V$_\text{Se}^{×}$ in beta-indium(II) selenide (32-atom host supercell) was studied in r2SCAN+D3(BJ), where its mean outward relaxation of the nearest neighbours around the defect equals -0.249 Å and its greatest distance moved by any host atom equals 0.253 Å.

Within DFT-PBEsol, Sn$_\text{Co}^{×}$ in quaternary Heusler SnCoFeTi (32-atom host supercell) is found to have a mean outward relaxation of the nearest neighbours around the defect of 0.128 Å and a greatest distance moved by any host atom of 0.148 Å.

V$_\text{O}^{×}$ (2-fold site) in zinc metatitanate [P$\bar{1}$] (30-atom host supercell) was studied in DFT-HSE06, where its mean outward relaxation of the nearest neighbours around the defect equals -0.174 Å and its greatest distance moved by any host atom equals 0.538 Å.

V$_\text{Rb}^{×}$ in CdMgRb$_{2}$F$_{6}$ [P4/mmm] (40-atom host supercell) was studied in DFT-r2SCAN, where its mean outward relaxation of the nearest neighbours around the defect equals 0.101 Å and its greatest distance moved by any host atom equals 0.114 Å.

Within DFT-PBEsol, V$_\text{Ga}^{×}$ (site 2 of 3) in Ga$_{5}$CoIr$_{6}$ [Immm] (24-atom host supercell) is found to have a mean outward relaxation of the nearest neighbours around the defect of 0.047 Å and a greatest distance moved by any host atom of 0.112 Å.

V$_\text{C}^{×}$ in Si$_{4}$C [C2/m] (30-atom host supercell) was studied in DFT-r2SCAN, where its mean outward relaxation of the nearest neighbours around the defect equals -0.239 Å and its greatest distance moved by any host atom equals 1.561 Å.

V$_\text{Sc}^{×}$ in ScSrAs [P4/nmm] (48-atom host supercell) was studied in DFT-r2SCAN, where its mean outward relaxation of the nearest neighbours around the defect equals -0.082 Å and its greatest distance moved by any host atom equals 0.298 Å.

Within DFT-HSE06, V$_\text{F}^{×}$ in rubidium hexafluorobismuthate [R$\bar{3}$] (24-atom host supercell) is found to have a mean outward relaxation of the nearest neighbours around the defect of 0.180 Å and a greatest distance moved by any host atom of 0.593 Å.

V$_\text{Te}^{×}$ (site 1 of 3) in Sr$_{6}$SeTe$_{5}$ [C2/m] (36-atom host supercell) was studied in DFT-r2SCAN, where its mean outward relaxation of the nearest neighbours around the defect equals -0.058 Å and its greatest distance moved by any host atom equals 0.086 Å.

A neutral Sr vacancy in SrRuCoAs2 [I-4m2] (25-atom cell) was studied in DFT-r2SCAN, where its mean outward relaxation of the nearest neighbours around the defect equals 0.009 Å and its greatest distance moved by any host atom equals 0.140 Å.

V$_\text{In}^{×}$ (site 3 of 5) in In$_{7}$CuLa$_{2}$ [P4mm] (30-atom host supercell) was studied in DFT-r2SCAN, where its mean outward relaxation of the nearest neighbours around the defect equals -0.367 Å and its greatest distance moved by any host atom equals 0.543 Å.

Within DFT-r2SCAN, Cu$_\text{W}^{×}$ (14-fold site) in Cu$_{4}$W [Pm] (30-atom host supercell) is found to have a mean outward relaxation of the nearest neighbours around the defect of -0.027 Å and a greatest distance moved by any host atom of 0.112 Å.